At the harmonic transition-state theory on RPBE//rev-vdW-DF2 level, the reaction CH3O* → CH3* + O* on Ru(10-15) shows a log10 of the forward rate constant in s⁻¹ (200 °C) of -1.8, a log10 of the forward rate constant in s⁻¹ (300 °C) of 0.8, a log10 of the forward rate constant in s⁻¹ (400 °C) of 2.6 and a log10 of the backward rate constant in s⁻¹ (300 °C, per site at unit coverages) of -7.4.

According to LAK on r²SCAN geometries, an O atom (bonded to 3 In and 1 Zn; 3.67 Å from the defect) at an O vacancy (charge +2; the missing O was bonded to 3 In and 1 Zn; nearest metals In at 2.2 Å, Zn at 2.3 Å, In at 2.4 Å, In at 2.6 Å and Ga at 3.1 Å) in amorphous-phase InGaZnO4 (remark: such values missed their lab check; a learned potential made the glass) has a quadrupole coupling C_Q of ¹⁷O of 2.67 MHz.

At the r²SCAN+rVV10//rev-vdW-DF2 level, AlHCl2 on Mo(110) (remark: the same calculation in rev-vdW-DF2 missed its lab check; some starts fell apart, so it may be short-lived) shows an adsorption energy (negative if bound) of -2.93 eV and a formation energy (against Al(s), HCl(g) and H2(g)) of -4.61 eV.

At the r²SCAN+rVV10 level, a Pca2_1 HfO2 (101) slab in vacuum (12 cation layers) (spontaneous polarization along c, positive termination takes up 1 OH⁻ and negative termination 1 H⁺, both per 36 Å²) (remark: not checked against measurements; sensitive to the arrangement of H; the k-mesh can miss a band edge) shows an electron affinity (from the bulk band edge, polarization's positive face) of 1.47 eV and an electron affinity (from the bulk band edge, polarization's negative face) of 1.07 eV.

According to HSE, substitutional magnesium on the tin site (Mg(Sn)) in rutile SnO2 (charge 0, spin 1, about C2v symmetry, nucleus: Sn with 6 O at 2.01 to 2.08 Å, 4.68 Å from the atom with the most spin, mean of 2 alike) (remark: the isotropic part lacks core polarization) has a principal ¹¹⁹Sn hyperfine value (smallest in size) of 7.76 MHz, a principal ¹¹⁹Sn hyperfine value (middle in size) of 7.89 MHz and a principal ¹¹⁹Sn hyperfine value (largest in size) of 8.21 MHz.

According to DD-PBE0 on HSE06 geometries, substitutional nitrogen on the oxygen site (N(O)) in alpha-quartz SiO2 (charge 0, spin 1/2, about C1 symmetry, nucleus: O with 2 Si at 1.61 to 1.62 Å, 2.67 Å from the atom with the most spin) has an isotropic ¹⁷O hyperfine coupling a of -2.75 MHz, an axial ¹⁷O hyperfine coupling b (A∥ = a + 2b) of -3.16 MHz, a quadrupole coupling eQVzz/h of ¹⁷O of -5.29 MHz and a net spin on the atom (in its Voronoi cell) of 0.015 electrons.

According to r²SCAN, a hafnium interstitial defect (Hf(i)) in diamond cubic Si (total magnetic moment 2 μB for q = +2 and 3 μB for q = +1) (remark: the spin is unsure; such energies were too low in their lab check) has a vertical emission energy if radiative (electron capture at charge +2) of 0.62 eV, a vertical photoionization energy (electron release from charge +1) of 0.76 eV and a vertical photoionization energy (hole release from charge +2) of 0.15 eV.

At the r²SCAN on r²SCAN+rVV10 geometries level, a C atom (bonded to 3 H and Al; one of 2 alike) of intact adsorbed AlHMe2 on bare Cu(111) surface (adsorption density 1.14 nm⁻²) shows a Bader charge of C (ground state) of -0.71 e, a Bader charge of C (with the core hole, counting its charge) of -1.37 e and an adsorbate's gain of Bader electrons with the core hole (which overstates the charge transfer) of 0.42.

At the rev-vdW-DF2 level, splitting of Ti(HI)(NH)* into Ti(NH)* + HI* on the mixed nitrogen/titanium-terminated TiN(100) surface (remark: this method missed its lab check; the top lies below the separated reactants or products) shows an activation barrier from the adsorbed reactant of 0.42 eV.

At the HSE06 ΔSCF on r²SCAN+rVV10 geometries level, a surface Zr atom (bonded to 6 O, and to O of the adsorbate; 1.6 Å below the adsorbate-free surface's top heavy atom; one of 2 alike) beside intact adsorbed HCOOH on surface-hydroxylated m-ZrO2(-111) (4.5 OH_br/nm²) (adsorption density 0.75 nm⁻²) (remark: its lab check passed, but had no case like this; its calibration, in a metal, may not carry over; at best metastable, as a reacted form is lower; a bond of the surface opens; less sure for a transition metal in a compound) shows a core-level Zr 3d5/2 binding energy (from the vacuum level of the adsorbate-free surface, calibrated to one measured line) of 186.36 eV.

According to PBE0-D3(BJ)//ωB97X-D3(BJ), dissociative electron attachment to gas-phase BF2I yielding F⁻ and BFI (remark: not checked against measurements) has a thermochemical threshold energy at 0 K of 3.70 eV.

According to ωB97X-D3(BJ), gaseous WFCl (name: chlorofluorotungsten) (remark: a ground state's spin is unsure) has a zero-point energy of 0.076 eV.

At the r²SCAN+rVV10 level, rocksalt-structured GaN with 6.25% of its cation sites taken by Zn and 2.08% by Mo (cell and ions relaxed to zero stress, single Ga44Zn3MoN48 SQS cell) shows a volume per cation site of 18.84 Å³.

At the r²SCAN level, substitutional silicon on the boron site (Si(B)) in BN [F-43m] (in the q = +1 charge state) (remark: such values missed their lab check) shows an initial-state N 1s binding-energy shift from the perfect crystal (mean over 4 atoms 1.7 Å from the defect's centre) of 0.99 eV.

At the LAK on r²SCAN geometries level, a Zn atom (bonded to 5 O at 1.90 to 2.48 Å) in amorphous 4:1:1 indium-gallium-zinc oxide (melt-quench model no. 4, without defects) (remark: such values missed their lab check; a learned potential made the glass) shows a quadrupole coupling C_Q of ⁶⁷Zn of 40.0 MHz.

According to ωB97M-V//ωB97X-D3(BJ), gaseous HfI(NMe2)2 (name: bis(dimethylamido)iodohafnium) has a change in the cation's energy on relaxing from the neutral's geometry of -0.18 eV and a change in the anion's energy on relaxing from the neutral's geometry of -0.10 eV.